Calculated properties

Within r²SCAN, the Au_Al defect in ScAl [No. 221] (remark: not checked against measurements) is found to have a solution energy (against bulk Au and bulk Al) of -0.44 eV.
The Pt_Mo defect in Mo3Al [No. 223] (Δμi ≤ 0 and vacancy E_f ≥ 0 as the only bounds on the rich limits, no limits from other compounds) was studied in optB86b-vdW on r²SCAN geometries (remark: not checked against measurements), where its solution energy (Mo-rich, Pt from bulk Pt) equals 0.32 eV and its solution energy (Al-rich, Pt from bulk Pt) equals 0.02 eV.
Within optB86b-vdW on r²SCAN geometries, interstitial Na in Ti3SiC2 [P63/mmc] (remark: not checked against measurements; it pushes an atom of Si off its site) is found to have a solution energy (against bulk Na) of 3.93 eV.
Within rev-vdW-DF2 on r²SCAN+rVV10 geometries, one H2O molecule in GeS2 glass (lowest-energy solute site in one amorphous cell, centred 2.49 Å from the nearest atom of the solute-free host, minimum solute–host separation r(O–Ge) = 1.94 Å) (remark: not checked against measurements; a learned potential made the glass) is found to have a solution energy (from the free gas, negative if bound) of -1.22 eV.
Within r²SCAN, an extra Ni atom in amorphous La2Hf2O7 (charge +1, Fermi level at mid-gap, mean over cells' lowest sites) (remark: not checked against measurements; a learned potential made the glass) is found to have a solution energy (against bulk Ni) of 1.02 eV and a solution energy (against a free Ni atom) of -3.57 eV.
Within RPBE on r²SCAN geometries, the Sc_Ni defect in NiAl [No. 221] (Δμi ≤ 0 and vacancy E_f ≥ 0 as the only bounds on the rich limits, no limits from other compounds) (remark: not checked against measurements) is found to have a solution energy (Ni-rich, Sc from bulk Sc) of 1.99 eV and a solution energy (Al-rich, Sc from bulk Sc) of 0.95 eV.
Within optB86b-vdW on r²SCAN geometries, the Ag_Os defect in OsAl [No. 221] (Δμi ≤ 0 and vacancy E_f ≥ 0 as the only bounds on the rich limits, no limits from other compounds) (remark: not checked against measurements) is found to have a solution energy (Os-rich, Ag from bulk Ag) of 0.46 eV and a solution energy (Al-rich, Ag from bulk Ag) of -0.27 eV.
Within optB86b-vdW on r²SCAN geometries, the Ca_Si defect in NbSi2 [No. 180] (Δμi ≤ 0 and vacancy E_f ≥ 0 as the only bounds on the rich limits, no limits from other compounds) (remark: not checked against measurements) is found to have a solution energy (Nb-rich, Ca from bulk Ca) of 2.21 eV and a solution energy (Si-rich, Ca from bulk Ca) of 3.01 eV.
Within r²SCAN, F trapped at a vacancy of W in WC [P-6m2] (F next to 2 W and 6 C, including the vacancy's formation, F taken from HF with release of H2, removed W referred to the pure element) (remark: not checked against measurements) is found to have a solution energy (without zero-point energy) of 8.13 eV and a solution energy (with zero-point energy) of 8.10 eV.
ruthenium interstitial in amorphous As2Se3 (total charge -1, EF halfway between the band edges, sample mean over cells with the metal at each cell's lowest-energy site) was studied in PBEsol on r²SCAN geometries (remark: not checked against measurements; a learned potential made the glass; the guest binds to a flaw of the glass in some cells; this method may prefer other sites), where its solution energy (against bulk Ru) equals -0.20 eV and its solution energy (against a free Ru atom) equals -7.97 eV.
Within PBEsol on r²SCAN geometries, one Ag interstitial in organosilicate glass (SiCOH) with one CH3 per Si (total charge -1, EF halfway between the band edges, sample mean over cells with the metal at each cell's lowest-energy site) (remark: not checked against measurements; the glass is a bond-switching model) is found to have a solution energy (against bulk Ag) of 3.75 eV and a solution energy (against a free Ag atom) of 0.66 eV.
platinum interstitial in amorphous W4N (initially placed in the largest voids and relaxed, averaged over sites) was studied in PBEsol on r²SCAN geometries (remark: not checked against measurements; a learned potential made the glass; the glass settled further at some sites), where its solution energy (against bulk Pt) equals -0.79 eV.
The In_i defect in TiAlN2 [No. 141] (ordered alloy) was studied in RPBE on r²SCAN geometries (remark: not checked against measurements; it pushes an atom of Ti off its site), where its solution energy (against bulk In) equals 12.05 eV.
Within rev-vdW-DF2 on r²SCAN+rVV10 geometries, one Kr atom in amorphous ZrSiO4 (at one cell's lowest site, centred 2.75 Å from the nearest atom of the undisturbed glass, closest contact Kr to O 2.93 Å) (remark: not checked against measurements; a learned potential made the glass) is found to have a solution energy (from the free gas, negative if bound) of 0.10 eV.
The Ca_Ta defect in TaSi2 [No. 180] (Δμi ≤ 0 and vacancy E_f ≥ 0 as the only bounds on the rich limits, no limits from other compounds) was studied in optB86b-vdW on r²SCAN geometries (remark: not checked against measurements), where its solution energy (Ta-rich, Ca from bulk Ca) equals 2.38 eV and its solution energy (Si-rich, Ca from bulk Ca) equals 1.02 eV.
Within RPBE on r²SCAN geometries, Ni on Rh's site in RhAl [Pm-3m] (remark: not checked against measurements) is found to have a solution energy (against bulk Ni and bulk Rh) of 1.16 eV.